LaScTaNbO8 (Cm) by SevenNet-l3i5 (machine-learned potential) (remark: doubtful: the cell and its end members may not have kept one structure) -> ΔE_mix vs. Cm LaScTa2O8 and Cm LaScNb2O8 1.190 meV/atom